{"formula": "RuAl(110) bonded to C-terminated W2C(110)", "xc": "r²SCAN+rVV10", "ideal work of separation [J/m^2]": 3.80, "work of adhesion (capped at twice the metal surface energy) [J/m^2]": 3.80, "contact angle [deg]": 66.1, "interfacial separation [Å]": 1.79}
{"formula": "Pd(001) bonded to Pb-terminated PbTiO3(100)", "xc": "r²SCAN+rVV10 with HSE06 band edges", "electron injection barrier [eV]": 1.67}
{"formula": "SrF2(111) (Fm-3m)/Ca5P3O12F(11-20) (P63/m)", "xc": "r²SCAN+rVV10", "ideal work of separation [J/m^2]": 0.646, "shortest interatomic distance across the interface [Å]": 2.30, "interface dipole Δ [eV]": 0.628}
{"formula": "P42/mnm ZnF2(101) on Pmn21 Te2SO7(010), fit 3", "xc": "r²SCAN+rVV10", "ideal work of separation [J/m^2]": 0.288, "shortest interatomic distance across the interface [Å]": 2.15, "interface dipole Δ [eV]": 0.743}